monoclinic HfO2, nearest-neighbor Nb_Hf–H_i pair, charge -1, spin 1/2, about C1 symmetry, nucleus: O with 3 Hf at 2.08 to 2.22 Å, 1 H at 2.14 Å and 1 Nb at 2.18 Å, 2.18 Å from the atom with the most spin by DD-PBE0 on HSE06 geometries -> a_iso(¹⁷O) 3.71 MHz, A_dip(¹⁷O) (A∥ = A_iso + 2A_dip) -3.00 MHz, ¹⁷O quadrupole coupling constant -1.42 MHz, spin density integrated over the atom's Voronoi cell 0.026 electrons
gallium nitride (GaN), nearest-neighbor Mn_Ga–Be_i pair, charge +2, spin 2, about Cs symmetry, nucleus: Mn with 4 N at 1.93 to 2.21 Å, part of the defect and with the most spin by DD-PBE0 on HSE06 geometries -> spin density integrated over the atom's Voronoi cell 3.826 electrons
amorphous InGaZnO4 with a surface OH density of 6.9 nm⁻², gain peak (mostly the O-H stretch of hydrogen-bonded OH bonded to two Zn) in the infrared difference spectrum (after less before, reacting groups only, field normal to the surface, 20 cm-1 line width) of the step O-SiH3* + H2O → O-SiH2(OH)* + H2 (earlier: SiH3(NiPr2) binds at O-H and loses NiPr2 as HNiPr2), 1.2 nm² per periodic cell by r²SCAN+rVV10 (remark: such values missed their lab check in r2SCAN+rVV10; one small patch, and a learned potential made the glass; the product may have lower forms) -> harmonic frequency 3646 1/cm
amorphous In-Ga-Zn oxide (In:Ga:Zn = 5:1:6), In atom (neighbours O at 2.14, 2.14, 2.17, 2.20, 2.25 and 2.25 Å; nearest metal Zn at 2.89 Å; 5.0 Å from the defect) at an O vacancy holding one H (charge 0; as H on metal; the missing O was bonded to 1 In, 1 Ga and 1 Zn; nearest metals Zn at 1.7 Å, Ga at 1.8 Å, In at 2.3 Å, Zn at 3.4 Å and Zn at 3.5 Å) by LAK on r²SCAN geometries (remark: a learned potential made the glass; it may ionize in a larger cell; this form is never the stable one in HSE06) -> s-orbital spin population in the atom's PAW sphere 0.003 electrons, p-electron spin moment of the atom within its PAW sphere 0.004 electrons, nd↑ − nd↓ in the atom's PAW sphere 0.002 electrons
InP (F-43m), Si on P's site at the P core of the 90° Shockley partial, Burgers vector 1/6⟨112⟩, line along ⟨110⟩, glide plane (111), core structure: glide set, with the double-period reconstruction, one defect per 16.7 Å of line by DFT (r2SCAN) (remark: not checked against measurements) -> charge transition level ε(0/-1) in the bulk, relative to the VBM 0.08 eV
dimerized (100) surface of Si0.5Ge0.5 with (2×1) periodicity and one hydrogen atom adsorbed on each dimer atom, C atom (in C6H18N3Ti; bonded to 3 H and N; one of 6 alike) of the adsorbed product of the step Si-H* + Ti(NMe2)4 → Si-Ti(NMe2)3* + HNMe2, areal coverage of 0.82 per square nanometer by HSE06 ΔSCF on r²SCAN+rVV10 geometries (remark: not checked against measurements; one random arrangement of the alloy; the product may have lower forms) -> C 1s core-level shift vs. C bonded to 3 H and N in gas-phase Ti(NMe2)4, averaged over 8 such atoms -0.56 eV
protolytic elimination of C2H6 from Ga(C2H5)2F + HF to form Ga(C2H5)F2 in the gas phase by PW6B95-D3(BJ)//ωB97X-D3(BJ) (remark: the same calculation in ωB97M-V missed its lab check on activation energies) -> enthalpy of activation at 298 K (singlet pathway, from separated reactants) 25.3 kJ mol⁻¹
Ti5Si3 (P63/mcm), Ca migration by the vacancy mechanism, on Ti's site, paired with a vacancy of Ti by optB86b-vdW on r²SCAN geometries (remark: the same calculation in r2SCAN missed its lab check; an upper bound) -> activation energy of diffusion at a fixed vacancy concentration 2.64 eV